Computed values

monoclinic RbSrNbS4 (P21/m) | r2SCAN+rVV10 | average volume of rubidium atoms by Bader partitioning: 28.5 Å3 | average volume of strontium atoms by Bader partitioning: 19.3 Å3 | average volume of niobium atoms by Bader partitioning: 14.0 Å3 | average volume of sulfur atoms by Bader partitioning: 35.5 Å3